MoCoSi, (110) film, about 8 Å thick (on the ordered crystal's own axes), with Pt for the outermost Co | DFT-PBE | magnetization M 0.15 μB/atom
Tl3ClBr2 (space group P-6m2), neutral Tl interstitial, under -2.4% of biaxial strain in the (0001) plane (on the ordered crystal's own axes), 24-atom cell, from the pure elements | DFT-PBEsol (remark: doubtful: it includes the strain energy of another functional's geometry) | E_form 0.67 eV